Within DFT-r2SCAN, BaZr12C9O6 (C2/m, no. 12) is found to have a density of 5.82 g/cm³, an energy above competing phases of 49 meV/atom, a cohesive energy of 7.44 eV/atom and a states at Fermi level of 0.09 per eV per atom.